DFT results

Q: What does r²SCAN give for tetragonal Ca1 Hf1 O3 [P4/mbm]?
A: The electrons per atom (filled shells, Hf 5d) is 1.8, the band centre from the valence band top (filled shells, Hf 5d) is -3.06 eV, the electrons per atom (filled shells, O 2p) is 5.1 and the band centre from the valence band top (filled shells, O 2p) is -1.95 eV.

Task: estimate the r²SCAN result for VCrIr6 [P-6m2].
Answer: plasma frequency 4.25 eV, rms Fermi velocity 4.06 ×10⁵ m/s, resistivity times mean free path 11.9 ×10⁻¹⁶ Ω m², lowest plasma frequency 3.55 eV, highest plasma frequency 4.56 eV and resistivity times mean free path along best axis 10.7 ×10⁻¹⁶ Ω m²

Q: What does r²SCAN give for tetragonal Cu3 Mg1 Sn4 Sr2 [P-4m2]?
A: The colour CIELAB (L*) is 69, the colour CIELAB (a*) is 6, the colour CIELAB (b*) is -5 and the colour CIELAB (C*) is 8.

Q: What does r2SCAN+rVV10 give for monoclinic C2 N3 S3 [P21/c]?
A: The magnetic moment is 0.00 μB/atom.

Q: What does r²SCAN give for tetragonal Mg1 Pd4 Sb2 [P4/mmm]?
A: The formation energy is -0.47 eV/atom.

Q: What does r2SCAN+rVV10 give for triclinic C14H16F5N3O [P-1]?
A: The electrons per atom (filled shells, N 2p) is 3.3, the band centre from the valence band top (filled shells, N 2p) is -4.24 eV, the electrons per atom (filled shells, F 2p) is 5.0 and the band centre from the valence band top (filled shells, F 2p) is -7.18 eV.

Q: What does r²SCAN give for hexagonal Al4 Pd6 Sr1 [P-6m2]?
A: The permittivity at 633 nm (ε1) is -5.9 and the permittivity at 633 nm (ε2) is 13.

Task: estimate the r²SCAN result for tetragonal NaCmNb4O12 [I4/mmm].
Answer: nearest neighbours (Nb–O) 1.92 Å, nearest neighbours (Cm–O) 2.62 Å and nearest neighbours (Na–O) 2.70 Å

Task: estimate the r²SCAN result for orthorhombic Ni2 Rh1 Zn3 [Cmmm] (remark: metallic, and in good metals electrons carry most of the heat).
Answer: bulk over shear modulus 2.43, longitudinal sound speed 5.40 km/s, transverse sound speed 2.78 km/s, mean sound speed 3.11 km/s, Debye temperature 403 K and minimum lattice thermal conductivity 1.2 W/(m K)

Q: What does r2SCAN+U give for BaMn2Si2O7 [C2/c]?
A: The field gradient Vzz (Ba) is -9.26 ×10²¹ V/m², the field gradient's asymmetry (Ba) is 0.62, the quadrupole coupling size (Ba) is 52.8 MHz and the highest NQR line (Ba) is 28.0 MHz.

Task: estimate the r²SCAN result for orthorhombic Cu1 Ga1 Ti1 [Cmcm].
Answer: mean Bader basin volume (Ti) 11.2 Å³, mean Bader basin volume (Cu) 14.1 Å³ and mean Bader basin volume (Ga) 16.9 Å³

Task: estimate the r²SCAN result for cubic Ag1 Al1 Li2 [F-43m].
Answer: electrons per atom (filled shells, Ag 4d) 9.8, band centre from the Fermi level (filled shells, Ag 4d) -5.29 eV, electrons per atom (filled shells, Al 3p) 2.9 and band centre from the Fermi level (filled shells, Al 3p) -2.00 eV

Task: estimate the r²SCAN result for monoclinic Na2 Np1 S3 [C2/m].
Answer: sizes of spin moments (with spin-orbit coupling, Np) 2.77 μB

Task: estimate the r2SCAN+rVV10 shifted to the HSE06 gap result for needle-like SrHfSe3 [Pnma].
Answer: refractive index at long wavelengths 2.92, electronic permittivity 8.52, refractive index at 589 nm 3.75, birefringence at long wavelengths 0.077, birefringence at 589 nm 0.155 and onset of direct absorption at 1 per μm 1.84 eV

Q: What does r²SCAN give for tetragonal Ga4 Pd3 Sr1 [P4/mmm]?
A: The states at the Fermi level per eV per atom of its element (Sr 4d) is 0.35, the states at the Fermi level per eV per atom of its element (Pd 4d) is 0.23, the states at the Fermi level per eV per atom of its element (Ga 4s) is 0.077 and the states at the Fermi level per eV per atom of its element (Ga 4p) is 0.39.

Q: What does r2SCAN+U give for ZnNpF6 [Fm-3m]?
A: The energy above hull is 49 meV/atom and the density is 4.71 g/cm³.

Task: estimate the r2SCAN shifted to the HSE06 gap + SOC result for monoclinic Li2 Pb1 S2 Se2 Si1 [C2].
Answer: refractive index at long wavelengths 2.68, electronic permittivity 7.17, refractive index at 589 nm 3.20, birefringence at long wavelengths 0.143, birefringence at 589 nm 0.452 and onset of direct absorption at 1 per μm 1.97 eV

Q: What does r2SCAN+U+rVV10 give for monoclinic Br5 Cu1 Tl1 [C2/c]?
A: The magnetic moment is 0.00 μB/atom.

Q: What does r2SCAN+rVV10 give for K4InBr4Cl [I4/m]?
A: The electron density of states mass is 5.4 m_e, the effective density of conduction states at 300 K is 3.1e+20 per cm³, the distance to the next conduction band is 0.47 eV, the hole mass is 1.3 m_e, the hole density of states mass is 3.7 m_e and the effective density of valence states at 300 K is 1.8e+20 per cm³.

Q: What does r2SCAN+rVV10 give for rhombohedral Cs2 S8 Sr1 U3 [R3m]?
A: The formation energy is -1.84 eV/atom.

Q: What does r²SCAN give for Li2LaGdF8 [I-4]?
A: The distance to the valence top of the other spin is 0.27 eV.

Task: estimate the r²SCAN result for tetragonal Ca1 Ir2 Ni4 [I4/mmm].
Answer: formation energy -0.13 eV/atom

Task: estimate the r²SCAN result for tetragonal Au1 In1 Pt6 [P4/mmm].
Answer: calculated band gap 0.00 eV

Q: What does r²SCAN give for TiTa6Sn [Amm2]?
A: The field gradient Vzz (Ti) is -2.73 ×10²¹ V/m², the field gradient's asymmetry (Ti) is 0.27, the quadrupole coupling size (Ti) is 16.3 MHz, the highest NQR line (Ti) is 3.46 MHz, the field gradient Vzz (Sn) is -0.76 ×10²¹ V/m² and the field gradient's asymmetry (Sn) is 0.45.